Computed values

compound; space group; method; result
Ce2PtSi2; C2/m, #12; DFT (r2SCAN); states at Fermi level with spin-orbit coupling 0.94 per eV per atom
CaYAu2In4; Amm2, #38; DFT (r2SCAN); "electrons per atom (filled shells, Y 4d) 2.1; band centre from the Fermi level (filled shells, Y 4d) -2.40 eV; electrons per atom (filled shells, Au 5d) 9.6; band centre from the Fermi level (filled shells, Au 5d) -5.31 eV; electrons per atom (filled shells, In 5s) 1.2; band centre from the Fermi level (filled shells, In 5s) -6.11 eV"
CuScSnSe3; Cmcm, #63; DFT (r2SCAN); energy of formation -0.97 eV per atom
SrB2Cl8; C2/c, #15; r2SCAN+rVV10; "field gradient Vzz (Sr) 1.59 ×10²¹ V/m²; field gradient's asymmetry (Sr) 0.42; quadrupole coupling size (Sr) 11.7 MHz; highest NQR line (Sr) 1.93 MHz; field gradient Vzz (B) -0.72 ×10²¹ V/m²; field gradient's asymmetry (B) 0.67"
Ca2PtIn; P4/mmm, #123; DFT (r2SCAN); "absorption of a small sphere in water (400 to 700 nm) 39 μm²/μm³; absorption of a small sphere in water (700 to 1350 nm) 3.4 μm²/μm³"
LuOBr; P4/nmm, #129; hybrid DFT (HSE06); "calculated least direct gap 5.50 eV; calculated band gap with spin-orbit coupling 5.37 eV; calculated least direct gap with spin-orbit coupling 5.37 eV"
Cs2AgVS4; Fddd, #70; r2SCAN+rVV10; "elastic constant (C44) 2.6 GPa; elastic constant (C55) 2.8 GPa; elastic constant (C66) 13.5 GPa"
AgPdF4; I4/mcm; DFT (r2SCAN); volume 13.4 Å³ per atom
Fr2US3; C2/m; r2SCAN+rVV10; energy of formation -1.61 eV per atom
Hf2GaGe; P21/m; DFT (r2SCAN); states at the Fermi level 0.35 per eV per atom
RbWCl6; C2/c; r2SCAN+U+rVV10 shifted to the HSE06 gap; "calculated onset above band gap 0.18 eV; onset of direct absorption at 10 per μm 2.51 eV; direct absorption at 589 nm 0.43 per μm; efficiency of an ideal solar cell 0.5 μm thick by direct absorption 18.8 %"
Y8Si11; Imm2; DFT (r2SCAN); "elastic constant (C11) 160 GPa; elastic constant (C12) 67.5 GPa; elastic constant (C13) 54.0 GPa; elastic constant (C22) 183 GPa; elastic constant (C23) 26.6 GPa; elastic constant (C33) 180 GPa"
Mg2Pd5Al; Pbam; DFT (r2SCAN); "absorption of a small sphere in water (400 to 700 nm) 20 μm²/μm³; absorption of a small sphere in water (700 to 1350 nm) 3.5 μm²/μm³"
Ba12Cu6Al; Im-3; DFT (r2SCAN); "shear modulus 9.2 GPa; Young's modulus 22.6 GPa; Poisson ratio 0.23; density 4.55 g/cm³; hydrostatic bulk modulus 13.8 GPa; universal anisotropy index 0.10"
Sr2YAlCr2O7; Ima2, #46; r2SCAN+U; "shear modulus 69.3 GPa; Young's modulus 173 GPa; Poisson ratio 0.25; density 4.95 g/cm³; hydrostatic bulk modulus 109 GPa; universal anisotropy index 0.42"
HoFe2B2; I4/mmm, #139; DFT (r2SCAN); "plasma frequency 3.95 eV; rms Fermi velocity 4.99 ×10⁵ m/s; resistivity times mean free path 17.4 ×10⁻¹⁶ Ω m²; lowest plasma frequency 3.51 eV; highest plasma frequency 4.70 eV; resistivity times mean free path along best axis 14.1 ×10⁻¹⁶ Ω m²"